Calculated properties

| Formula | Symmetry | System | Method | Result | measured |
|---|---|---|---|---|---|
| KN3 (potassium azide) | R-3m, No. 166 | - | HSEsol | computed band gap E_g 5.48 eV | - |
| Be2Zn2TeS3 | Cm, No. 8 | - | r2SCAN+D4 | volume 18.6 Å³/atom | - |
| zinc-blende BP | F-43m | -3.6% biaxial strain in the (111) plane, other dimensions held | DD-RSH-CAM | computed band gap E_g 1.61 eV | unstrained BP (zinc blende, F-43m): band gap 2.0 eV |
| BaIrNiCu | R3m, No. 160 | - | LDA | density of electronic states g(E) within roughly 0.2 eV on either side of the Fermi level 0.728 states/eV per atom; average Fermi velocity 2.368 10⁵ m/s | - |